Simulation summary

formula; space group; theory; net magnetization [μB/atom]
hexagonal RuHf6Sb2; P-62m; DFT-r2SCAN; 0.00
tetragonal InAgTi6; P4/mmm; DFT-r2SCAN; 0.00
theta-Al2Cu; I4/mcm; DFT-r2SCAN; 0.00
Zn5Mn4O9; Cmc21; DFT-r2SCAN; 0.00